First-principles data

## amorphous InGaZnO4, reaction Zn-O + H2 → Zn-H + H-O of one molecule with one Zn-O bond, at one 2.05 Å bond picked as typical, with the attacked Zn bonded to 5 O, and the leaving O to 2 In and 2 Zn at angles of 94°, 101° and 118° to the bond
rev-vdW-DF2 on r2SCAN+rVV10 geometries results
remark: not checked against measurements; a learned potential made the glass; the search is unsure in glasses with a metal
energy of the molecule beside the bond before it reacts (relative to the free gas and the empty glass): 1.26 eV

## Al$_2$SiO$_5$ with an amorphous structure, reaction Al-O + H2 → Al-H + H-O of one molecule with one Al-O bond, single typical site: bond length 1.76 Å, Al under attack with 4 O neighbors, departing O with 3 Al neighbors and angles to the bond of 114° and 128°
r2SCAN+rVV10 results
remark: not checked against measurements; a learned potential made the glass; the search is unsure in glasses with a metal
energy of the molecule beside the bond before it reacts (relative to the free gas and the empty glass): -0.02 eV

## WO$_3$ with an amorphous structure, reaction W-O + HF → W-F + H-O of one molecule with one W-O bond, at a typical 1.69 Å W–O bond, attacked W bonded to 6 O, leaving O bonded to 1 W
r2SCAN+rVV10 results
remark: not checked against measurements; a learned potential made the glass; its cells are open ones, with large voids; the search is unsure in glasses with a metal
energy of the molecule beside the bond before it reacts (relative to the free gas and the empty glass): -0.45 eV

## hydrogenated amorphous silicon carbon nitride (SiCN:H) with 21 at.% H (model composition Si$_{46}$N$_{32}$C$_{26}$H$_{28}$), reaction Si-C + H2 → Si-H + H-C of one molecule with one Si-C bond, for one representative 1.9 Å Si–C bond, attacked Si coordinated by 3 N and 1 C, leaving C by 1 H and 3 Si, at 87°, 123° and 136° to the breaking bond
rev-vdW-DF2 on r2SCAN+rVV10 geometries results
remark: not checked against measurements; the glass is a bond-switching model; this glass's gap and easiest reactions may be those of defects
energy of the molecule beside the bond before it reacts (relative to the free gas and the empty glass): 0.17 eV

## hydrogenated amorphous SiC with 42 atomic percent hydrogen (simulated as Si$_{40}$C$_{44}$H$_{60}$), reaction Si-Si + CH3OH → Si-OCH3 + H-Si of one molecule with one Si-Si bond, single Si–Si bond (2.39 Å) chosen for a low TS energy, attacked Si with 2 C and 2 Si neighbours, leaving Si with 1 H, 2 C and 1 Si neighbours at angles of 98°, 116° and 116° to the bond
rev-vdW-DF2 on r2SCAN+rVV10 geometries results
remark: not checked against measurements; the glass is a bond-switching model
energy of the molecule beside the bond before it reacts (relative to the free gas and the empty glass): 0.35 eV

## bond-switching model of amorphous SiO$_2$ at normal density, reaction Si-O + HCl → Si-Cl + H-O of one molecule with one Si-O bond, at a typical Si–O–Si linkage of 146°, breaking bond 1.61 Å, target Si bonded to 4 O, leaving O to 2 Si
PBE0-D3(BJ) on r2SCAN+rVV10 geometries results
remark: not checked against measurements; the glass is a bond-switching model
energy of the molecule beside the bond before it reacts (relative to the free gas and the empty glass): 0.73 eV

## silicon (amorphous, hydrogenated, 10 at.% H, cell formula H$_{12}$Si$_{108}$), reaction Si-H + CH3OH → Si-OCH3 + H2 of one molecule with one Si-H bond, at one representative 1.5 Å bond, attacked Si with bond lengths Si–H 1.50 Å and Si–Si 2.33, 2.35 and 2.48 Å, leaving H bonded to 1 Si
rev-vdW-DF2 on r2SCAN+rVV10 geometries results
remark: not checked against measurements; a learned potential made the glass; some cells of the glass have a lower form
energy of the molecule beside the bond before it reacts (relative to the free gas and the empty glass): -0.14 eV

## Ga$_2$O$_3$ with an amorphous structure, reaction Ga-O + NH3 → Ga-NH2 + H-O of one molecule with one Ga-O bond, for cleavage of one 1.78 Å bond selected for a low transition-state energy, where the attacked Ga has 4 O neighbors and the departing O has 2 Ga neighbors, with an Ga–O–Ga angle of 140°
r2SCAN+rVV10 results
remark: not checked against measurements; a learned potential made the glass; other bonds change too; the search is unsure in glasses with a metal
energy of the molecule beside the bond before it reacts (relative to the free gas and the empty glass): -0.22 eV

## Zn$_2$SiO$_4$ with an amorphous structure, reaction Si-O + NH3 → Si-NH2 + H-O of one molecule with one Si-O bond, at one 1.65 Å bond selected for low product energy, attacked Si coordinated by 4 O, leaving O by 1 Si and 2 Zn, its other bonds at 119° and 123° to the breaking bond
r2SCAN+rVV10 results
remark: not checked against measurements; a learned potential made the glass; other bonds change too; the search is unsure in glasses with a metal
energy of the molecule beside the bond before it reacts (relative to the free gas and the empty glass): 1.27 eV

## phosphosilicate glass with one P to eight Si (modelled as Si32P4O74), reaction Si-O + CH3OH → Si-OCH3 + H-O of one molecule with one Si-O bond, at one 1.61 Å bond picked as typical, with the attacked Si bonded to 4 O, and the leaving O to 2 Si at an angle of 162° to the bond
r2SCAN+rVV10 results
remark: not checked against measurements; the glass is a bond-switching model
energy of the molecule beside the bond before it reacts (relative to the free gas and the empty glass): -0.53 eV

## amorphous MgAl2O4, reaction Mg-O + HF → Mg-F + H-O of one molecule with one Mg-O bond, at one 1.96 Å bond picked for a low transition state, with the attacked Mg bonded to 5 O, and the leaving O to 2 Al and 1 Mg at angles of 109° and 133° to the bond
r2SCAN on r2SCAN+rVV10 geometries results
remark: not checked against measurements; a learned potential made the glass; other bonds change too; the search is unsure in glasses with a metal
energy of the molecule beside the bond before it reacts (relative to the free gas and the empty glass): -0.43 eV

## TiSi$_2$O$_6$ with an amorphous structure, reaction Ti-O + NH3 → Ti-NH2 + H-O of one molecule with one Ti-O bond, for cleavage of one 1.82 Å bond selected for a low transition-state energy, where the attacked Ti has 4 O neighbors and the departing O has 2 Ti neighbors, with an Ti–O–Ti angle of 131°
r2SCAN on r2SCAN+rVV10 geometries results
remark: not checked against measurements; a learned potential made the glass; the search is unsure in glasses with a metal
energy of the molecule beside the bond before it reacts (relative to the free gas and the empty glass): -0.73 eV